First-principles data

r²SCAN run on trigonal Sc2ZrB4Bi2 (No. 164) finished: density = 7.26 g/cm³, cohesive energy = 5.52 eV/atom, states at Fermi level = 0.339 per eV per atom
r²SCAN+rVV10 run on rhombohedral CdSiTe3 (No. 148) finished: density = 5.72 g/cm³, energy above competing phases = 92 meV/atom, cohesive energy = 2.88 eV/atom, states at Fermi level = 0.73 per eV per atom
r²SCAN run on triclinic NaMoSeS (No. 2) finished: density = 5.10 g/cm³, energy above competing phases = 32 meV/atom, cohesive energy = 4.02 eV/atom
r²SCAN run on tetragonal RbHf2N3 (No. 139) finished: density = 8.60 g/cm³, energy above competing phases = 12 meV/atom, cohesive energy = 6.18 eV/atom